{"compound": "β′-ZnAg", "lab value": "a = 3.162 Å (CsCl type (B2))", "method": "DFT-PBE", "mass per unit volume [g cm⁻³]": 8.897, "mean distance to the closest neighbouring atom [Å]": 2.759, "length of lattice vector a [Å]": 3.186, "mean distance d_avg of the 8 nearest atoms from the Ag site [Å]": 2.759}
{"compound": "BaGeO2S", "space_group": "P4/mmm, No. 123", "system": "under an applied pressure of 10 GPa", "method": "HSE03", "calculated band gap [eV]": 0.00}
{"compound": "K2MnPI", "space_group": "Ima2", "system": "no spin", "method": "DFT-PBE", "V/N [Å³ per atom]": 30.4}
{"compound": "PbBi", "space_group": "C2/m", "system": "-0.8% biaxial strain in the (001) plane", "method": "PET-OMAD-S (machine-learned potential)", "remark": "doubtful: it relaxed to a cell whose proportions differ from the given one's by over 8%", "energy relative to the unstrained structure [meV atom⁻¹]": 0.714, "avg. in-plane stress (+ = tension) [GPa]": -0.436}
{"compound": "NaBiTi2O6 (bismuth sodium titanate)", "space_group": "Cmm2, No. 35", "system": "under an applied pressure of 4 GPa", "method": "SevenNet-0+D3(BJ) (machine-learned potential)", "enthalpy with the P4mm phase taken as zero [meV atom⁻¹]": 0.000}
{"compound": "TiNbGe2 (titanium niobium germanide)", "space_group": "Pmm2, No. 25", "method": "DFT-PBE", "calculated band gap [eV]": 0.00}
{"compound": "NaKGeF6", "space_group": "F-43m, No. 216", "system": "-1.5% biaxial strain parallel to (001), zero out-of-plane strain", "method": "HSE06@PBE", "calculated band gap [eV]": 8.14}
{"compound": "Si6C5Ge", "space_group": "Cm, No. 8", "system": "uniaxial strain ε = -1.6% along [001]", "method": "CHGNet 0.3.0 (machine-learned potential)", "V/N [Å³ per atom]": 11.8}
{"compound": "ordered K1.5Na0.5SO4", "space_group": "P-3m1, No. 164", "method": "SevenNet-0+D3(BJ) (machine-learned potential)", "G_Hill [GPa]": 20.96, "aggregate Young's modulus Y (VRH) [GPa]": 52.84, "C11 [GPa]": 68.57, "C12 [GPa]": 27.35, "C13 [GPa]": 15.32, "C33 [GPa]": 77.35}
{"compound": "NiIrCl6 (nickel iridium chloride)", "space_group": "C2, No. 5", "system": "uniaxial strain ε = -4.5% along [100]", "method": "PBE+D3(BJ)", "distance from chlorine to the furthest atom in its first coordination sphere [Å]": 2.352, "average lateral strain [%]": 1.165}
{"compound": "cubic SrF2", "space_group": "Fm-3m", "system": "+1.6% biaxial strain in the (110) plane, other dimensions held", "method": "DFT-PBEsol", "electron effective mass [m₀]": 0.51}
{"compound": "ordered Zr0.5Ti0.5O2", "space_group": "Cmmm, No. 65", "system": "ε_biax = +0.8% in the (100) plane", "method": "PET-OMAD-S (machine-learned potential)", "V/N [Å³ per atom]": 11.6}
{"compound": "Fe-Pt-Ni compound Fe6PtNi", "space_group": "P4/mmm, No. 123", "system": "ε_biax = -2% in the (001) plane", "method": "optB88-vdW", "density of states N(E) averaged over approximately EF ± 0.2 eV [states/eV per atom]": 1.000, "spin polarization near the Fermi level [%]": -54.86, "maximum site-projected spin moment [Bohr magnetons]": 2.617}
{"compound": "ordered In0.2Ga0.8P", "space_group": "R3m, No. 160", "system": "under an applied pressure of 0.5 GPa", "method": "SCAN", "V/N [Å³ per atom]": 21.1}
{"compound": "TiGe2TaO6", "space_group": "Fm-3m, No. 225", "method": "DFT-PBEsol", "density of states N(E) averaged over approximately EF ± 0.2 eV [states/eV per atom]": 0.431}
{"compound": "CrBa2TeO6", "space_group": "R-3m, No. 166", "method": "PBE+U", "formation energy per atom [eV atom⁻¹]": -2.47}